TlSrHfTaO<sub>6</sub> [R3] / DFT (r2SCAN) / volume: 13.6 Å³ per atom
CsBaNbSe<sub>4</sub> [P2<sub>1</sub>/m] / DFT (PBE) / volume: 38.3 Å³ per atom
Zr<sub>2</sub>TiTe<sub>3</sub> [P6<sub>3</sub>/mmc] / DFT (r2SCAN) / volume: 23.9 Å³ per atom
La<sub>2</sub>RhSiP [P4/nmm] / DFT (r2SCAN) / volume: 24.3 Å³ per atom
lithium orthotitanate [P-42<sub>1</sub>c] / DFT (r2SCAN) / volume: 9.4 Å³ per atom
Nb<sub>2</sub>MoB<sub>2</sub> [P4/mbm] / DFT (PBE) / volume: 12.3 Å³ per atom
K3PdP2I [Cmmm] / r²SCAN+rVV10 / volume: 29.9 Å³ per atom
Cs<sub>2</sub>SbCl<sub>6</sub> [Fm-3m] / DFT (PBE) / volume: 34.6 Å³ per atom